Calculations on the reaction B-O-H* + ZrCl4 → B-O-ZrCl3* + HCl (next cycle's ligand exchange; following O-H* + BCl3 → O-BCl2* + HCl and then O-BCl2* + H2O → O-BCl(OH)* + HCl and then O-BCl(OH)* + H2O → O-B(OH)2* + HCl; the grafted B is bonded to one O of the surface) on low-cristobalite SiO2(101) carrying 4.9 single (Q³) SiOH groups per 100 Å² (slab area 1.63 nm² per cell) with HSE06-D3(BJ)//r2SCAN+rVV10 (remark: not checked against measurements) yield a binding energy of the reactant to the surface (negative if bound) of -1.17 eV, a reaction energy after byproduct desorption, relative to the separated reactants of -0.14 eV, a reaction energy from separated reactants to separated products at the most favorable site found of -0.37 eV, a reaction energy ΔEr before product desorption, referenced to the separated reactants of -0.68 eV and an energy of desorption of the volatile reaction product of 0.54 eV. Calculations on the etch step (*Ge)(*GeH)2Ge• + CHF3(g) → (*Ge)(*GeH)2GeF + CHF2(g) (the dangling bond taking F from CHF3) on Ge(110):H (1 H per top Ge) (supercell cross-section 1.36 nm²) with rev-vdW-DF2//r2SCAN+rVV10 (remark: not checked against measurements) yield an adsorption energy ΔE_ads of the unreacted species (more negative = more strongly bound) of -0.17 eV, a reaction energy ΔEr (free reactants → free products) of 0.66 eV, a reaction energy before product desorption (relative to isolated reactants) of 0.53 eV and an E_des of the gaseous product of 0.13 eV. Calculations on the etch step (*Si)2(*SiCl)Si• + PF5(g) → (*Si)2(*SiCl)SiF + PF4(g) (the dangling bond taking F from PF5) on Si(100)-(2×1), with one Cl on each dimer atom (1.18 nm² cell) with rev-vdW-DF2//r2SCAN+rVV10 (remark: not checked against measurements) yield an adsorption energy ΔE_ads of the unreacted species (more negative = more strongly bound) of -0.21 eV, a reaction energy ΔEr (free reactants → free products) of -0.32 eV, a reaction energy before product desorption (relative to isolated reactants) of -0.55 eV and an E_des of the gaseous product of 0.24 eV.